Computed values

We ran HSE06 (partly with r²SCAN force constants) + T-matrix and Boltzmann transport on Pb on C's site in 3C-SiC (F-43m) (charge +3, 3 unpaired electrons, no free-carrier scattering) (remark: the same calculation in r2SCAN missed its lab check on dopants that give free carriers; the defect's scattering is probably a little low; leaves out scattering by the defect's spin or reorientation; rough, as it's largely extrapolated to long waves; from a small supercell, whose images affect the defect strongly) and found that its 300 K lattice thermal conductivity at a defect density of 1E21 cm-3 is 34.7 W/mK.
When an In atom (bonded to 6 O; 3.97 Å from the defect) at interstitial H (charge -1; as a hydroxyl; nearest metals In at 2.5 Å, In at 2.7 Å, In at 2.8 Å, Ga at 2.8 Å and Ga at 2.9 Å) in a-InGaZnO (In:Ga:Zn = 10:1:1) is calculated with HSE06 on r²SCAN geometries (remark: such values missed their lab check, which had only other elements; a learned potential made the glass; it may ionize in a larger cell; metals trap two of the electrons, and in HSE06 such forms are almost never as stable as charge +1), the C_Q (e²qQ/h) of ¹¹⁵In is -207 MHz.